First-principles data

DFT (LDA) predicts that a neutral ruthenium-on-gallium antisite (Ru_Ga) (next to 3 Ru and 6 Sc) in Sc-Ru-Ga compound ScRuGa (P6̄2m) (relative to the pure elements, supercell of 27 atoms) (remark: doubtful: it includes the strain energy of another functional's geometry) has a formation energy of 1.68 eV.

rMS-RPBEl gives a neutral vacancy on the beryllium sublattice (V_Be) in magnesium beryllium phosphide MgBe₂P₂ (P3̄m1) (relative to the pure elements, supercell of 45 atoms) a formation energy of 2.15 eV.

vdW-DF2 gives a neutral vacancy on the zinc sublattice (V_Zn) (site 2 of 4) in Mg-Zn-Sn compound Mg₃Zn₈Sn (P3m1) (relative to the pure elements, supercell of 36 atoms) (remark: doubtful: it includes the strain energy of another functional's geometry) a formation energy of -0.59 eV.

PET-OMat-S (machine-learned potential) predicts that a neutral Sb vacancy in YPb2SbO6 (C2/m) (40-atom cell, from the pure elements) has a formation energy of 10.00 eV.

DFT-HSE06 predicts that neutral hydrogen at an interstitial site (Hᵢ) in monoclinic LaPO₄ (relative to the pure elements, supercell of 24 atoms) (remark: doubtful: it includes the strain energy of another functional's geometry) has a formation energy of 3.62 eV.

vdW-DF-C09 gives a neutral gallium-on-magnesium antisite (Ga_Mg) in Mg-Ir-Ga compound Mg₂Ir₂Ga (P4/mbm) (relative to the pure elements, supercell of 40 atoms) (remark: doubtful: it includes the strain energy of another functional's geometry) a formation energy of 0.46 eV.

DFT-r2SCAN predicts that a neutral vacancy on the fluorine sublattice (V_F) in CaYSe₂F (P4/nmm) (relative to the pure elements, supercell of 30 atoms) has a formation energy of 4.93 eV.

PET-OMAD-S (machine-learned potential) gives a neutral Zn-on-Si antisite in LaZn3Si (I4mm) (25-atom cell, from the pure elements) a formation energy of 0.75 eV.

TM gives a neutral hafnium-on-silver antisite (Hf_Ag) (site 2 of 2) in CsRbAg₂HfSe₄ (P2) (relative to the pure elements, supercell of 36 atoms) (remark: doubtful: it includes the strain energy of another functional's geometry) a formation energy of 0.81 eV.

mBEEF predicts that a neutral Ga vacancy (site 1 of 6) in Ga6P3As2Sb (Cm) (36-atom cell, from the pure elements) (remark: doubtful: it includes the strain energy of another functional's geometry) has a formation energy of 3.87 eV.

DFT-HSE06 predicts that a neutral vacancy on the lutetium sublattice (V_Lu) (8-fold site) in Lu-Tl compound Lu₅Tl₃ (P6₃/mcm) (32-atom supercell, Tl-rich conditions) (remark: doubtful: it includes the strain energy of another functional's geometry) has a formation energy of 1.85 eV.

DFT-PBEsol gives a neutral vacancy on the oxygen sublattice (V_O) (site 1 of 3) in YCrO₄F (C2/m) (relative to the pure elements, supercell of 28 atoms) a formation energy of 3.83 eV.